| Compound | Symmetry | System | Functional | DOS within ~0.4 eV of E_F [states/eV per atom] |
|---|---|---|---|---|
| CGaHf2 | #194 | Zn dopant on a Ga site (Zn_Ga), 1 out of 8 | DFT-PBEsol | 0.378 |